Calculated properties

wurtzite beryllium oxide, interstitial S diffusion, path: the lowest for long-range travel, charge -2 by r²SCAN (remark: a rival form or path lies close; it may have changed its form; not checked against measurements) => migration barrier Em (ε_biaxial = +2%, (001) plane) 3.197 eV